Calculated properties

* ordered Sr0.25Ca0.75Au (space group P3m1, #156): BLYP density of states within about 0.2 eV of the Fermi energy 0.462 states/eV per atom
* Ni5Cu (space group P-6m2, #187), (0001)-plane biaxial strain: +0.75%: LDA density of states within about 0.2 eV of the Fermi energy 1.686 states/eV per atom, spin polarization near the Fermi level -76.73 %, highest spin magnetic moment among all atomic sites 0.626 Bohr magnetons, E_MCA (positive: easy axis, negative: easy plane) -0.010 meV per atom, magnetocrystalline anisotropy energy density (positive for an easy axis) -0.157 MJ/m³, orbital magnetic moment of the most magnetic element 0.043 Bohr magnetons
* CaNi3Si2 (space group P6/mmm): TPSS density of states within about 0.2 eV of the Fermi energy 0.623 states/eV per atom
* NbNi5 (space group C2/m): HSEsol density of states within about 0.2 eV of the Fermi energy 0.412 states/eV per atom
* PtNi4Al5 (space group P4/m, #83): WC density of states within about 0.2 eV of the Fermi energy 0.402 states/eV per atom
* Ag4Co (space group Ibam, #72): r2SCAN+SOC (remark: doubtful: the run may have ended in a false, metastable or unconverged electronic or spin state) density of states within about 0.2 eV of the Fermi energy 0.637 states/eV per atom, highest spin magnetic moment among all atomic sites 1.847 Bohr magnetons, magnitude of the largest atomic orbital magnetic moment 0.092 Bohr magnetons
* NbCu2 (space group Immm, #71): LDA+SOC (remark: doubtful) density of states within about 0.2 eV of the Fermi energy 0.560 states/eV per atom, mean Fermi velocity ⟨v_F⟩ 3.845 10⁵ m/s
* RuRhCo6 (space group Pmm2, #25): WC density of states within about 0.2 eV of the Fermi energy 1.125 states/eV per atom, spin polarization near the Fermi level -9.53 %, highest spin magnetic moment among all atomic sites 1.626 Bohr magnetons
* Ta2Cr3Ru (space group R-3m, #166): r2SCAN density of states within about 0.2 eV of the Fermi energy 1.336 states/eV per atom
* tetragonal triuranium silicide, (100)-plane biaxial strain: +3.6%: PBEsol density of states within about 0.2 eV of the Fermi energy 2.380 states/eV per atom, strain energy E_s 45.34 meV per atom, average in-plane stress (tensile positive) 10.05 GPa
* VAu (space group P4/mmm, #123), uniaxially strained by -1.5% along [001]: rSCAN density of states within about 0.2 eV of the Fermi energy 1.250 states/eV per atom, mean Fermi velocity ⟨v_F⟩ 3.449 10⁵ m/s
* fcc titanium: r2SCAN density of states within about 0.2 eV of the Fermi energy 1.572 states/eV per atom, mean Fermi velocity ⟨v_F⟩ 3.454 10⁵ m/s, G_H 39.80 GPa, Hill-averaged Young's modulus 106.8 GPa, elastic stiffness coefficient c11 136.1 GPa, elastic stiffness coefficient c12 100.0 GPa [measured: Ti (α (hcp), P63/mmc): shear modulus = 45.6 GPa (293 K); Ti (α, P63/mmc): Young's modulus = 105 GPa (commercially pure)]
* CaAg6Sn2 (space group P4/mmm, #123), using the SrAg6Sn2 cell parameters: PBEsol density of states within about 0.2 eV of the Fermi energy 0.309 states/eV per atom
* U3Si2B2 (space group I4/mmm, #139): PBEsol density of states within about 0.2 eV of the Fermi energy 1.628 states/eV per atom, spin polarization near the Fermi level 8.73 %, highest spin magnetic moment among all atomic sites 0.581 Bohr magnetons
* La2Sc4Sb2S (space group Cm, #8): BEEF-vdW density of states within about 0.2 eV of the Fermi energy 1.072 states/eV per atom
* CdSnS (space group P3m1), +2.4% biaxial strain in the (0001) plane, other dimensions held: HSE06 density of states within about 0.2 eV of the Fermi energy 0.260 states/eV per atom, mean Fermi velocity ⟨v_F⟩ 7.299 10⁵ m/s